Computed values

dissociation of adsorbed HCOOH to adsorbed HCOO and H on Ir(111) with 1.9 preadsorbed acetylacetonate ligands per nm², 1.61 nm² cell, acac: acetylacetonate | rev-vdW-DF2 (remark: this method missed its lab check on clean surfaces' barriers) | activation barrier relative to the adsorbed reactant: 0.35 eV | reverse Ea relative to isolated adsorbed products: 1.03 eV
surface reaction CH3CH2I_ads → CH3CHI_ads + H_ads on single-crystal W(110) | RPBE//rev-vdW-DF2 (remark: the path may rise further; only an estimate, as no saddle converged; a reactant or product has no intact minimum; further bonds break past the saddle) | activation barrier relative to the adsorbed reactant: 0.18 eV | saddle-point energy with respect to the gaseous reactant: -0.33 eV
HCOOH* dissociation to COOH* + H* on CH2CHCH2/Mo(110) with 2.7 CH2CHCH2 species/nm², slab area 1.12 × 10⁻¹⁴ cm² per cell | r2SCAN+rVV10//rev-vdW-DF2 (remark: the same calculation in rev-vdW-DF2 missed its lab check on clean surfaces' barriers; the barrier may be far too high, as the path may not begin at the reactant's lowest pose) | activation barrier relative to the adsorbed reactant: 0.36 eV
elementary step HCHO* → HCO* + H* on O-covered Ru(0001) with 11.8 preadsorbed O atoms per nm², slab area 1.02 × 10⁻¹⁴ cm² per cell | rev-vdW-DF2 (remark: this method missed its lab check on clean surfaces' barriers; the barrier may be too high, as the path starts above the reactants' lowest state) | activation barrier relative to the adsorbed reactant: 0.64 eV | reverse Ea relative to isolated adsorbed products: 0.69 eV | TS energy shift, covered minus clean surface, gas-referenced: 1.40 eV